tetragonal MoGeSi [I4mm]
functional: rSCAN
density of states within about 0.2 eV of the Fermi level: 0.088 states/eV per atom